DFT results

Task: estimate the HSE06 result for the (100) surface of AgZnAsO4 (space group I-4) (12.4 Å film).
Answer: E_vac − E_VBM 7.5 eV

Task: estimate the LDA result for the (112̄0) surface plane of rhombohedral ordered In₀.₂Ga₀.₈P₀.₄Sb₀.₆ (space group R3m, rhombohedral) (6.3 Å thick film).
Answer: E_vac − E_VBM 5.1 eV

Q: What does N12-SX give for the (100) surface plane of orthorhombic O₃TiTl₂ (space group Pnma, orthorhombic) (18.9 Å thick film)?
A: The E_vac − E_VBM is 5.4 eV.

Task: estimate the TASK result for a 2D slab of monoclinic InS₃Sb (space group C2/m, monoclinic) (2 layers thick).
Answer: E_vac − E_VBM 6.0 eV

Q: What does r2SCAN give for the (010) surface of Sr2HgAsSb (space group Cmc21) (16.7 Å film)?
A: The E_vac − E_VBM is 2.7 eV.

Task: estimate the HISS result for the (112̄0) surface plane of trigonal CdS₂TeZn₂ (space group P3m1, trigonal) (10.2 Å thick film).
Answer: E_vac − E_VBM 6.1 eV

Q: What does PBEsol give for the (100) surface of Cs2SnCl4Br2 (space group I4/mmm) (7.5 Å film)?
A: The E_vac − E_VBM is 6.9 eV.

Task: estimate the HSE12s result for the (101̄0) surface plane of trigonal Cd₆SSe₅ (space group P31m, trigonal) (19.2 Å thick film).
Answer: E_vac − E_VBM 6.4 eV

Q: What does r2SCAN give for the (110) surface plane of tetragonal AgBr₄Cs₅ (space group I4/mmm, tetragonal) (3.6 Å thick film)?
A: The E_vac − E_VBM is 3.6 eV.

Task: estimate the r2SCAN result for the (010) surface plane of orthorhombic BiInTe (space group Pnma, orthorhombic) (8.9 Å thick film).
Answer: E_vac − E_VBM 4.7 eV

Task: estimate the HISS+SOC result for a sheet of PoBiBr (space group P3m1) (3 layers) (remark: doubtful).
Answer: E_vac − E_VBM 4.6 eV

Q: What does PBEsol give for the (010) surface plane of orthorhombic ordered InP₀.₂₅As₀.₇₅ (space group Pmn2₁, orthorhombic) (17.1 Å thick film)?
A: The E_vac − E_VBM is 4.9 eV.

Task: estimate the LDA result for the (001) surface plane of monoclinic strontium tellurate (SrTeO₄) (space group C2/c, monoclinic) (6.2 Å thick film).
Answer: E_vac − E_VBM 6.4 eV

Task: estimate the r²SCAN+rVV10 result for the (110) surface plane of orthorhombic CoF₃Na (space group Cmcm, orthorhombic) (5.7 Å thick film).
Answer: E_vac − E_VBM 4.9 eV

Task: estimate the r2SCAN result for the (100) surface plane of orthorhombic Ag₂CaGeS₄ (space group I222, orthorhombic) (16.9 Å thick film).
Answer: E_vac − E_VBM 5.4 eV

Q: What does SG4 give for a sheet of Ge2STe (space group Pmc21) (1 layer)?
A: The E_vac − E_VBM is 4.4 eV.